Simulation summary

transition-state theory on HSE06-D3(BJ)//r2SCAN+rVV10 run on a-SiO2 (4.1 OH/nm²), reaction OH* + PhCOOH → C7H5O2* + H2O (PhCOOH = benzoic acid), surface cell area 1.45 nm², p = 10 Pa (remark: r2SCAN+rVV10 missed its lab check on sticking probabilities; an unconfirmed saddle; one patch of a glass that a learned potential made; the slab has a lower form; with estimated vibrations) finished: log10 of the net rate per site in s⁻¹ at 150 °C, ignoring competing reactions = -0.6, log10 of the net rate per site in s⁻¹ at 250 °C, ignoring competing reactions = 1.2, log10 of the net rate per site in s⁻¹ at 350 °C, ignoring competing reactions = 1.0, log10 of the net rate per site in s⁻¹ at 450 °C, ignoring competing reactions = 0.8
transition-state theory on ωB97M-V//r2SCAN+rVV10 run on amorphous Si3N4 with surface densities of 4.3 NH2 and 4.3 NH per nm², reaction C6H4N3* + H2O → benzotriazole + OH* at a full inhibitor layer of benzotriazole (bound by benzotriazole + NH2* → C6H4N3* + NH3; 3.4 per nm²), surface cell area 1.16 nm², p = 10 Pa (remark: r2SCAN+rVV10 missed its lab check on layers' densities and losses; its edge-sharing tetrahedra may be unusually reactive; one patch of a glass that a learned potential made; the loss may only thin the layer; the saddle covers only part of the step; the slab has a lower form; the top comes before the co-reactant splits) finished: log10 of the net rate per site in s⁻¹ at 150 °C, ignoring competing reactions = -14.3, log10 of the net rate per site in s⁻¹ at 250 °C, ignoring competing reactions = -11.6, log10 of the net rate per site in s⁻¹ at 350 °C, ignoring competing reactions = -9.7, log10 of the net rate per site in s⁻¹ at 450 °C, ignoring competing reactions = -8.4
transition-state theory on rev-vdW-DF2//r2SCAN+rVV10 run on bare W(110), reaction CHO2* → H* + CO2 at a full inhibitor layer of HCOOH (bound by HCOOH → CHO2* + ½ H2; 7.4 per nm²), 1.48 nm² cell (remark: r2SCAN+rVV10 missed its lab check on layers' densities and losses; a higher saddle may lie on the way; the loss may only thin the layer) finished: log10 of the net rate per site in s⁻¹ at 150 °C, ignoring competing reactions = -2.9, log10 of the net rate per site in s⁻¹ at 250 °C, ignoring competing reactions = 0.3, log10 of the net rate per site in s⁻¹ at 350 °C, ignoring competing reactions = 2.5, log10 of the net rate per site in s⁻¹ at 450 °C, ignoring competing reactions = 4.1
transition-state theory on rev-vdW-DF2//r2SCAN+rVV10 run on bare Ru(0001) slab, reaction [C4H9N]H* + Hf(NMe2)4 → [C4H9N]Hf(NMe2)3* + HNMe2 (Hf(NMe2)4 = tetrakis(dimethylamido)hafnium) at a full inhibitor layer of butylamine (bound by BuNH2 → C4H10N* + ½ H2; 2.5 per nm²), surface cell area 1.57 nm², p = 10 Pa (remark: not checked against measurements; an unconfirmed saddle; the separated products may be too high; with estimated vibrations) finished: log10 of the net rate per site in s⁻¹ at 150 °C, ignoring competing reactions = -8.9, log10 of the net rate per site in s⁻¹ at 250 °C, ignoring competing reactions = -8.5, log10 of the net rate per site in s⁻¹ at 350 °C, ignoring competing reactions = -8.1
transition-state theory on ωB97M-V//r2SCAN+rVV10 run on a-HfO2 (6.7 OH/nm²), reaction O-[C6H11]* + HfCp(NMe2)3 → O-Hf(C5H5)(NMe2)2* + [C6H11]NMe2 (HfCp(NMe2)3 = (cyclopentadienyl)tris(dimethylamido)hafnium) at a full inhibitor layer of 3-hexyne (bound by hexyne + H* → C6H11*; 2.5 per nm²), surface cell area 1.19 nm², p = 10 Pa (remark: not checked against measurements; a higher saddle may lie on the way; an unconfirmed saddle; one patch of a glass that a learned potential made; the separated products may be too high; with estimated vibrations) finished: log10 of the net rate per site in s⁻¹ at 150 °C, ignoring competing reactions = -23.3, log10 of the net rate per site in s⁻¹ at 250 °C, ignoring competing reactions = -20.2, log10 of the net rate per site in s⁻¹ at 350 °C, ignoring competing reactions = -18.1
transition-state theory on rev-vdW-DF2//r2SCAN+rVV10 run on a-Al2O3 (7.2 OH/nm²), reaction C3H4F3S* + H* → CF3C2H4SH at a full inhibitor layer of CF3C2H4SH (bound by CF3C2H4SH + OH* → C3H4SF3* + H2O; 2.7 per nm²), slab cell with a surface area of 1.11 nm² (remark: r2SCAN+rVV10 missed its lab check on layers' densities and losses; one patch of a glass that a learned potential made; the loss may only thin the layer; the slab has a lower form) finished: log10 of the net rate per site in s⁻¹ at 150 °C, ignoring competing reactions = 6.9, log10 of the net rate per site in s⁻¹ at 250 °C, ignoring competing reactions = 9.1, log10 of the net rate per site in s⁻¹ at 350 °C, ignoring competing reactions = 10.6, log10 of the net rate per site in s⁻¹ at 450 °C, ignoring competing reactions = 11.6
transition-state theory on optB88-vdW//r2SCAN+rVV10 run on bare TiN(100) surface, reaction [C5H7O2]* + Mo(MeCp)(CO)2(NO) → [C5H7O2]Mo(MeCp)(CO)(NO)* + CO (Mo(MeCp)(CO)2(NO) = dicarbonyl(methylcyclopentadienyl)(nitrosyl)molybdenum) at a full inhibitor layer of acetylacetone (enol) (bound by Hacac → C5H7O2* + ½ H2; 3.4 per nm²), less one molecule per cell,, surface cell area 1.78 nm², p = 10 Pa (remark: not checked against measurements; an unconfirmed saddle; other bonds change too; with estimated vibrations) finished: log10 of the net rate per site in s⁻¹ at 150 °C, ignoring competing reactions = -19.3, log10 of the net rate per site in s⁻¹ at 250 °C, ignoring competing reactions = -16.3, log10 of the net rate per site in s⁻¹ at 350 °C, ignoring competing reactions = -14.2
transition-state theory on optB88-vdW//r2SCAN+rVV10 run on bare Mo(110) slab, reaction Mo(C6H6)2 → C12H11Mo* + H* (by C-H scission) at a full inhibitor layer of bis(dimethylamino)dimethylsilane (bound by SiMe2(NMe2)2 → SiC6H17N2* + ½ H2; 2.0 per nm²), less one molecule per cell,, surface cell area 1.54 nm², p = 10 Pa (remark: not checked against measurements; a structure isn't fully relaxed; an unconfirmed saddle; assumes that the H is carried off; its electronic state is in doubt; the inhibitors move aside, over an unknown barrier; with estimated vibrations) finished: log10 of the net rate per site in s⁻¹ at 150 °C, ignoring competing reactions = 4.2, log10 of the net rate per site in s⁻¹ at 250 °C, ignoring competing reactions = 4.2, log10 of the net rate per site in s⁻¹ at 350 °C, ignoring competing reactions = 4.1
transition-state theory on optB88-vdW//r2SCAN+rVV10 run on w-CoO(0001) with a bridging OH density of 5.7 × 10¹⁴ cm⁻² (Co native oxide model), reaction HfCl4 → HfCl4* (between the inhibitors) at a full inhibitor layer of aniline (bound by aniline + OH* → C6H6N* + H2O; 3.6 per nm²), surface cell area 1.40 nm², p = 10 Pa (remark: not checked against measurements; a lower path may exist; from a constrained structure, not a true saddle; the top may be a constrained point on the way into the layer; this method nearly closes the oxide's gap; with estimated vibrations) finished: log10 of the net rate per site in s⁻¹ at 150 °C, ignoring competing reactions = -8.7, log10 of the net rate per site in s⁻¹ at 250 °C, ignoring competing reactions = -4.5, log10 of the net rate per site in s⁻¹ at 350 °C, ignoring competing reactions = -1.9